Computed values

[TASK on r2SCAN geometries] Bi-doped InSb (F-43m, 9.0×10²⁰ cm⁻³, 6.25% of Sb sites substituted), periodically repeated neutral impurity, at the pure host's r2SCAN+rVV10 lattice constants, SOC not included (remark: not checked against measurements): dopant scattering potential for electrons (rms matrix element times cell volume, between states 0.96 Å⁻¹ apart and 0.72 eV from the band edge) = 33 eV Å³
[r²SCAN] amorphous oxide with a metal composition of In:Ga:Zn = 4:1:1, In atom (bonded to 6 O; 2.58 Å from the defect) at an O vacancy holding one H (charge -1; as H on metal; the missing O was bonded to 1 In and 2 Ga; nearest metals Ga at 1.6 Å, In at 1.7 Å, Ga at 2.1 Å, In at 3.5 Å and In at 3.6 Å) (remark: such values missed their lab check, which had only other elements; a learned potential made the glass; it may ionize in a larger cell; metals trap two of the electrons, and in HSE06 such forms are almost never as stable as charge +1): quadrupole coupling C_Q of ¹¹⁵In = -164 MHz, field-gradient asymmetry η = 0.39
[rev-vdW-DF2//r2SCAN+rVV10] initially bare rutile GeO2(110), after replacing 8.4 O per nm² by 2 F each, reaction O(surface) + F2(g) → 2 F(surface) + 1/2 O2(g), 1.07 nm² cell (remark: not checked against measurements; sensitive to the slab's thickness): mean reaction energy (from zero up to this coverage) = -3.79 eV
[B2GP-PLYP-D3(BJ)//ωB97X-D3(BJ)] gaseous Mn(CF3)(CO)4, name: tetracarbonyl(trifluoromethyl)manganese (remark: not checked against measurements): vertical ionization energy = 9.73 eV, vertical electron affinity = 2.14 eV, adiabatic electron affinity = 3.07 eV, anion vertical detachment energy = 3.50 eV
[HSE] ScAl7N8 (Cm), vanadium (V, which isn't a vacancy) on Al's site, an ordered alloy, on the 2a site with 4 N neighbours at a mean 1.91 Å (remark: a charge may not be stable; this method missed its lab check): lowest stable charge = -2 e
[PBEsol on r2SCAN+rVV10 geometries] anatase TiO2 with 1 In for Ti and 1 Ta for Ti in 16 formula units, lowest arrangement found, stress-free, space group Pm, the ideal anatase cell's axes a ≤ b (remark: not checked against measurements): mean Born effective charge of Ta along a = 7.16 e, mean Born effective charge of Ta along b = 5.94 e, mean Born effective charge of Ta along c = 6.75 e, mean Born effective charge of O along a = -3.17 e, mean Born effective charge of O along b = -3.14 e, mean Born effective charge of O along c = -2.76 e
[PBE0-D3(BJ)//ωB97X-D3(BJ)] the gas-phase protolysis B(CH3)3 + HBr → BBr(CH3)2 + CH4 (remark: the same calculation in ωB97M-V missed its lab check on activation energies): activation enthalpy at 298 K (from separated reactants, singlet path) = 48.8 kJ/mol
[r²SCAN] amorphous GaZnO_x (Ga/Zn = 1/1), O atom (bonded to 2 Ga and 2 Zn; to 1 Ga and 2 Zn without the defect; 2.74 Å from the defect) at interstitial H (charge -1; as a hydroxyl; nearest metals Ga at 2.4 Å, Zn at 2.5 Å, Zn at 2.5 Å, Ga at 2.8 Å and Ga at 3.0 Å) (remark: not checked against measurements; a learned potential made the glass; metals trap two of the electrons; without the cell's charged background, about 0.2 eV higher per unit of positive charge; with the core hole its sign may differ): initial-state O 1s binding-energy shift (relative to its element's mean in the defect-free film) = 0.09 eV, initial-state O 1s binding-energy shift (relative to the same atom without the defect) = 0.46 eV
[rev-vdW-DF2] C₂H₅ adsorbate on Ru(0001) precovered with acetylacetonate (acac) at an areal density of 2.5 nm⁻², 1.59 nm² cell, acac: acetylacetonate (remark: this method missed its lab check on clean surfaces): formation energy (against CH4(g) and H2(g)) = 1.13 eV
[HISS] anatase (TiO₂), point defect Bi_{Ti}, N↑ − N↓ equivalent to 0 μB at q = +1 and 1 μB at q = 0 (remark: one charge is never the lowest (negative U); the host also self-traps holes; such values missed their lab check): emission width at 0 K (hole capture at charge 0) = 0.65 eV
[LC-ωPBE-D3(BJ)/SMD//B3LYP-D4] silicon nitride wet-etch step in which aqueous H₃O⁺ breaks the Si-N bond of the model cluster Si(NH₂)₂(OH)-NHSiH₃ by acid hydrolysis, 4 additional explicit water molecules, 1 M etchant, associative mechanism (remark: this method missed its lab check; the change with temperature is unreliable; probably overstates the barrier, as another protonated group would leave first; ωB97M-V's Si-N barriers are far below those from measured etch rates): log10 of the Eyring rate per bond in s⁻¹ (80 °C, 1 mol/L of etchant) = 3.8, log10 of the Eyring rate per bond in s⁻¹ (160 °C, 1 mol/L of etchant) = 5.2
[r²SCAN] H diffusing along a symmetric Σ5 (310)[001] tilt boundary in BCC tungsten (remark: this method missed its lab check): migration barrier of the interstitial H (along [001]) = 0.36 eV, migration barrier of the interstitial H (along [1-30]) = 0.65 eV
[r2SCAN on HSE06 geometries] monoclinic HfO₂ (P2₁/c), Sr_{Hf}–Si_{Hf} center, charge -1, spin 1/2, about C1 symmetry, nucleus: Hf with 7 O at 2.01 to 2.33 Å, 2.1 Å from the atom with the most spin (remark: this charge is never the stable one): net spin on the atom (in its Voronoi cell) = -0.002 electrons
[r²SCAN] amorphous oxide with a metal composition of In:Ga:Zn = 1:2:1, Ga atom (bonded to 4 O; to 5 O without the defect; 2.13 Å from the defect) at an O vacancy (charge +2; the missing O was bonded to 2 In, 1 Ga and 1 Zn; nearest metals Ga at 2.1 Å, In at 2.3 Å, Zn at 2.6 Å, In at 3.1 Å and Zn at 3.3 Å) (remark: not checked against measurements; a learned potential made the glass; without the cell's charged background, about 0.2 eV higher per unit of positive charge; with the core hole its sign may differ): initial-state Ga 1s binding-energy shift (relative to its element's mean in the defect-free film) = -0.08 eV, initial-state Ga 1s binding-energy shift (relative to the same atom without the defect) = 0.19 eV
[PBEsol on r2SCAN geometries] Pd₂Si (P6̄2m), point defect Mg_{Si}, most stable of the symmetry-inequivalent sites (remark: not checked against measurements): solution energy (against bulk Mg and bulk Si) = 0.59 eV
[r2SCAN+rVV10] tetragonal (P42/nmc) HfO₂ co-doped with 6.25 at.% Y and 3.12 at.% W (cation basis), cell and ions relaxed to zero stress, single Hf₂₉Y₂WO₆₄ SQS cell (remark: the tetragonal cell is distorted, and is tetragonal only on average): density = 10.197 g/cm³, effective polar phonon frequency = 192 cm-1
[rev-vdW-DF2//r2SCAN+rVV10] H-terminated Ge(111), reaction CH3(g) + H* → CH4(g) (abstraction by a radical) at a surface Ge atom, 1.25 nm² simulation cell (remark: not checked against measurements): adsorption energy before reaction (negative if bound) = -0.12 eV, reaction energy (from the separated reactants to the separated products) = -1.73 eV
[r2SCAN + T-matrix and Boltzmann transport] 4H-SiC, point defect W_{Si}, quasicubic Si position in the 4H lattice, charge q = +1, 1 unpaired e⁻, free-carrier scattering omitted, directional avg. (remark: this method missed its lab check on dopants that give free carriers; the defect's scattering is probably a little low; leaves out scattering by the defect's spin or reorientation; rough, as its electronic state depends on the k-points): threshold defect concentration (lowering the lattice thermal conductivity at 300 K by 10%) = 9.1e+17 cm⁻³, threshold defect concentration (lowering the lattice thermal conductivity at 300 K by 50%) = 2.4e+19 cm⁻³
[r²SCAN] Si (Fd-3m), Mo on Si's site at the 30° Shockley partial, Burgers vector 1/6⟨112⟩, line along ⟨110⟩, glide plane (111), core structure: glide set, with its core atoms paired along the line, one defect per 15.4 Å of line (remark: this method missed its lab check): binding energy to the dislocation (positive if they attract, Fermi level 0.14 eV above the valence band) = 0.55 eV, binding energy to the dislocation (positive if they attract, Fermi level 0.73 eV above the valence band) = 0.70 eV
[GGA-PBEsol] B at the Cu(111)/TiN(111) coincidence interface with Ti-terminated TiN, solute coverage 1 atom per 0.66 nm², 4:3 coincidence cell, 30° rotation, TiN strained -2.4% and -2.4% (remark: the same calculation in r2SCAN missed its lab check; an idealized interface, with no sites tried inside the TiN; the conductor would break within itself first): Rice-Wang change in the work of separation per solute atom (negative if embrittling) (solute on the Cu fracture surface) = 0.94 eV
[DD-PBE0 + transition-state theory with r2SCAN prefactors] interstitial H in amorphous In-Sn-Zn-O with an In:Sn:Zn atomic ratio of 4:1:1, 150-atom cell, configuration 1 (remark: a learned potential made the glass; the activation energy is too high, to judge by measurements on In-Ga-Zn oxides): log10 of the defect's diffusivity in cm²/s (charge +1, at 100 °C) = -16.1, log10 of the defect's diffusivity in cm²/s (charge +1, at 200 °C) = -13.0, log10 of the defect's diffusivity in cm²/s (charge +1, at 300 °C) = -10.9, log10 of the defect's diffusivity in cm²/s (charge +1, at 400 °C) = -9.5
[r2SCAN-D4/SMD//B3LYP-D4 with 12 explicit outer waters] reaction [Hf(OH)₄(H₂O)₂] + C₄H₇NO₄ ⇌ [Hf(C₄H₆NO₄)(OH)₃(H₂O)₂] + H₂O in aqueous solution, ligand, in any protonation state: L-aspartate (remark: not checked against measurements, and ωB97M-V/SMD's mean absolute error on binding constants is 2.5 log units): log10 of the equilibrium constant at 25 °C = 8.0
[LAK on r2SCAN geometries] amorphous oxide with a metal composition of In:Ga:Zn = 5:1:6, O atom (bonded to 3 In and 1 Zn at 2.15 to 2.33 Å), quenched structure 5, no defects (remark: such values missed their lab check; a learned potential made the glass): quadrupole coupling C_Q of ¹⁷O = 3.26 MHz
[DD-r2SCAN] diamond (C), Hᵢ–Vac_{C} center, N↑ − N↓ equivalent to 0 μB at q = +1 and 1 μB at q = 0 (remark: may be a broken-symmetry spin state; such barriers missed their lab check, and real ones can be far lower): classical capture barrier from the configuration-coordinate curves (hole capture at charge 0) = 1.20 eV, Marcus capture barrier (hole capture at charge 0) = 0.19 eV